Computed values

Within SCAN, CaF2-type CoSi2 (remark: without LO-TO splitting) is found to have a highest zone-center phonon of 349 cm-1.
Within DFT (PBEsol), RbTl2Bi (Fm-3m) (at the lattice parameters of KTl2Bi) (remark: without LO-TO splitting) is found to have a highest zone-center phonon of 102 cm-1.
Within DFT (PBEsol), layered α-LiAlO2 ((0001) plane strained biaxially by +1%) (remark: without LO-TO splitting) is found to have a highest zone-center phonon of 702 cm-1.
BaB6 (Pm-3m) (-1.2% biaxial strain in the (110) plane) was studied in PET-OMAD-S+D3(BJ) (machine-learned potential) (remark: without LO-TO splitting), where its highest zone-center phonon equals 1155 cm-1.
Ti2CO2 (I-4m2) (+3% uniaxial strain along [100]) was studied in DFT (PBE) (remark: without LO-TO splitting), where its highest zone-center phonon equals 707 cm-1.
Within PET-OMat-S (machine-learned potential), Zn2TeSe (R-3m) (remark: without LO-TO splitting) is found to have a highest zone-center phonon of 157 cm-1.
Within GFN1-xTB (tight binding), wurtzite AlP ((11-20) plane strained biaxially by -3.6%) (remark: without LO-TO splitting) is found to have a highest zone-center phonon of 409 cm-1.
GeTiO4 (Cmmm) was studied in SCAN (remark: without LO-TO splitting), where its highest zone-center phonon equals 838 cm-1.